Simulation summary

Ge2 Sn1 [P3m1, trigonal], neutral tin-site vacancy (VSn) (site 1 of 2), 24 atoms/cell by PBE+D3 -> density of electronic states g(E) within roughly 0.4 eV on either side of the Fermi level 0.257 states/eV per atom